## Ga7P3As3Sb (R3m)
PBEsol results
shear modulus (Hill average): 42.03 GPa
Young's modulus (Hill average): 105.2 GPa
elastic constant C11: 132.3 GPa
elastic constant C12: 44.36 GPa
elastic constant C13: 34.47 GPa
elastic constant C33: 144.4 GPa

## ordered Mg0.25Hg0.75S (P-4m2)
PBEsol results
shear modulus (Hill average): 16.29 GPa
Young's modulus (Hill average): 44.78 GPa
elastic constant C11: 88.83 GPa
elastic constant C12: 38.78 GPa
elastic constant C13: 53.18 GPa

## CuAg2VTe4 (P-42m)
PET-OMAD-S (machine-learned potential) results
shear modulus (Hill average): 10.72 GPa
Young's modulus (Hill average): 27.32 GPa
highest zone-centre vibration of the computed cell: 270.1 cm⁻¹
Poisson's ratio (Hill average): 0.274
longitudinal speed of sound in a polycrystal: 2.396 km/s
transverse speed of sound in a polycrystal: 1.336 km/s

## RhAl3S6 (R-3)
PET-OMat-S (machine-learned potential) results
shear modulus (Hill average): 51.26 GPa
Young's modulus (Hill average): 128.0 GPa
elastic constant C11: 165.7 GPa
elastic constant C12: 49.52 GPa
elastic constant C13: 50.33 GPa
elastic constant C33: 135.2 GPa

## ordered Al0.5Ga0.5VO4 (C2/m)
PET-OMAD-S (machine-learned potential) results
shear modulus (Hill average): 63.52 GPa
Young's modulus (Hill average): 159.1 GPa
highest zone-centre vibration of the computed cell: 958.4 cm⁻¹
Poisson's ratio (Hill average): 0.252
longitudinal speed of sound in a polycrystal: 6.873 km/s
transverse speed of sound in a polycrystal: 3.957 km/s

## RbBiCl3F (Cm)
PBEsol results
shear modulus (Hill average): 9.84 GPa
Young's modulus (Hill average): 24.46 GPa
Poisson's ratio (Hill average): 0.243
longitudinal speed of sound in a polycrystal: 2.713 km/s
transverse speed of sound in a polycrystal: 1.581 km/s

## LaAu4In (F-43m)
HSE06 results
shear modulus (Hill average): 29.19 GPa
Young's modulus (Hill average): 80.15 GPa
elastic constant C11: 127.0 GPa
elastic constant C12: 94.39 GPa
elastic constant C44: 43.08 GPa
Poisson's ratio (Hill average): 0.373

## CsRbS (P63/mmc)
PET-OMAD-S (machine-learned potential) results
shear modulus (Hill average): 12.33 GPa
Young's modulus (Hill average): 30.48 GPa
elastic constant C11: 41.63 GPa
elastic constant C12: 23.96 GPa
elastic constant C13: 9.15 GPa
elastic constant C33: 21.87 GPa

## PbCdSnTe3 (P3m1)
HSE06 results
shear modulus (Hill average): 14.86 GPa
Young's modulus (Hill average): 40.02 GPa
elastic constant C11: 68.25 GPa
elastic constant C12: 34.22 GPa
elastic constant C13: 31.90 GPa
elastic constant C33: 59.63 GPa

## InAl5As6 (R3)
PBEsol results
shear modulus (Hill average): 35.75 GPa
Young's modulus (Hill average): 91.49 GPa
elastic constant C11: 121.5 GPa
elastic constant C12: 48.57 GPa
elastic constant C13: 35.36 GPa

## KPN2 (Fd-3m)
MACE-MPA-0 (machine-learned potential) results
shear modulus (Hill average): 93.05 GPa
Young's modulus (Hill average): 231.9 GPa
elastic constant C11: 214.6 GPa
elastic constant C12: 121.3 GPa
elastic constant C44: 147.4 GPa
Poisson's ratio (Hill average): 0.246

## Tl4As3Bi (P-43m)
MACE-MPA-0 (machine-learned potential) results
shear modulus (Hill average): 5.07 GPa
Young's modulus (Hill average): 14.44 GPa
elastic constant C11: 38.01 GPa
elastic constant C12: 28.13 GPa
elastic constant C44: 5.16 GPa
Poisson's ratio (Hill average): 0.423

## Ta2V2W3 (R-3m)
SevenNet-0 (machine-learned potential) results
shear modulus (Hill average): 47.90 GPa
Young's modulus (Hill average): 135.1 GPa
elastic constant C11: 308.5 GPa
elastic constant C12: 214.2 GPa
elastic constant C13: 215.4 GPa
elastic constant C33: 346.0 GPa

## CsKLiP (R3m)
PET-OMat-S (machine-learned potential) results
shear modulus (Hill average): 4.82 GPa
Young's modulus (Hill average): 11.69 GPa
elastic constant C11: 21.97 GPa
elastic constant C12: 3.65 GPa
elastic constant C13: 3.37 GPa
elastic constant C33: 6.29 GPa

## Cd3Sn3S4Se2 (P3m1)
r2SCAN results
shear modulus (Hill average): 28.78 GPa
Young's modulus (Hill average): 75.35 GPa
elastic constant C11: 101.3 GPa
elastic constant C12: 47.41 GPa
elastic constant C13: 48.98 GPa
elastic constant C33: 98.43 GPa

## YLu2ScO6 (P1)
SevenNet-0 (machine-learned potential) results
shear modulus (Hill average): 64.34 GPa
Young's modulus (Hill average): 168.9 GPa
Poisson's ratio (Hill average): 0.313
longitudinal speed of sound in a polycrystal: 5.824 km/s
transverse speed of sound in a polycrystal: 3.040 km/s
elastic Debye temperature: 421.9 K